Al₅Ti₂(100) [C2/m, monoclinic], 11.3 Å thick layer | r2SCAN meta-GGA | surface formation energy 1.95 J/m²
ordered Zr₀.₅Ti₀.₅O₂(110) [I4₁md, tetragonal], 9.4 Å thick layer | DFT-LDA (remark: doubtful: it includes the strain energy of another functional's geometry) | surface formation energy 1.19 J/m²
Be₂CaP₂(112̄0) [P3̄m1, trigonal], 9.3 Å thick layer | WC (remark: doubtful: it includes the strain energy of another functional's geometry) | surface formation energy 0.99 J/m²
Ni₂P₂U(100) [I4/mmm, tetragonal], 3.7 Å thick layer | DFT (PBEsol) | surface formation energy 1.90 J/m²
AuCoHf₂(010) [P2₁/m, monoclinic], 8.3 Å thick layer | HSE06 hybrid DFT (remark: doubtful: it includes the strain energy of another functional's geometry) | surface formation energy 2.02 J/m²
PtV₇(100) [I4/mmm, tetragonal], 10.5 Å thick layer | DFT (PBEsol) | surface formation energy 2.89 J/m²
Au₃Pt(110) [Pmmm, orthorhombic], 4.6 Å thick layer | DFT (PBEsol) | surface formation energy 1.24 J/m²
Sc5Al3 [P4/mmm], (110) surface, 11.0 Å film | DFT-LDA (remark: doubtful: it includes the strain energy of another functional's geometry) | surface formation energy 1.56 J/m²
CaF₆Ti(100) [C2/m, monoclinic], 12.3 Å thick layer | LAK (remark: doubtful: it includes the strain energy of another functional's geometry) | surface formation energy 0.38 J/m²
SiW(101) [P4/nmm, tetragonal], 11.0 Å thick layer | mBEEF (remark: doubtful: it includes the strain energy of another functional's geometry) | surface formation energy 2.73 J/m²
BaO₄S(100) [Pnma, orthorhombic], 4.4 Å thick layer | DFT-LDA (remark: doubtful: it includes the strain energy of another functional's geometry) | surface formation energy 0.51 J/m²
InKS(001) [Cmcm, orthorhombic], 15.0 Å thick layer | r2SCAN+rVV10 | surface formation energy 0.30 J/m²
As₂Cu₄Y(100) [P4₂/mnm, tetragonal], 7.3 Å thick layer | SevenNet-0 (machine-learned potential) | surface formation energy 0.94 J/m²
AlLa₂Pt(112̄0) [R3m, rhombohedral], 11.3 Å thick layer | optPBE-vdW (remark: doubtful: it includes the strain energy of another functional's geometry) | surface formation energy 1.09 J/m²
Cd₂S₂SeSn(112̄0) [P3m1, trigonal], 5.9 Å thick layer | WC (remark: doubtful: it includes the strain energy of another functional's geometry) | surface formation energy 0.64 J/m²
Br₂CsI(112̄0) [R3̄m, rhombohedral], 12.8 Å thick layer | rev-vdW-DF2 (remark: doubtful: it includes the strain energy of another functional's geometry) | surface formation energy 0.16 J/m²
Co₂O₇P₂(010) [P2₁/c, monoclinic], 9.7 Å thick layer | MACE-MPA-0 (machine-learned potential) (remark: not the ground state) | surface formation energy 0.41 J/m²
Cu₃MgNi₂(0001) [R3̄m, rhombohedral], 18.8 Å thick layer | HSEsol (remark: doubtful: it includes the strain energy of another functional's geometry) | surface formation energy 1.27 J/m²
Au₂Pd₅Zn₂(010) [C2/m, monoclinic], 4.0 Å thick layer | SG4 (remark: doubtful: it includes the strain energy of another functional's geometry) | surface formation energy 1.69 J/m²
Mg₄O₅V(001) [I4/m, tetragonal], 6.4 Å thick layer | r2SCAN meta-GGA (remark: not the ground state) | surface formation energy 1.14 J/m²
Cu₂O(100) [Cmcm, orthorhombic], 7.4 Å thick layer | MACE-MPA-0 (machine-learned potential) | surface formation energy 0.36 J/m²
ceria (CeO₂) [Fm3̄m, cubic], (311) surface, 9.8 Å thick layer | SevenNet-l3i5+D3(BJ) (machine-learned potential) | surface formation energy 1.68 J/m² [experiment: CeO2 (Fm-3m): mean surface energy = 1.16 J/m² (surface enthalpy, anhydrous surface, averaged over facets, calorimetry on nanoparticles)]
orthorhombic LaO₄Ta(110), 3.8 Å thick layer | HSE06 hybrid DFT | surface formation energy 0.73 J/m²
NZnZr₂(001) [Cmcm, orthorhombic], 6.6 Å thick layer | PET-MAD-S 1.6 (machine-learned potential) | surface formation energy 1.81 J/m²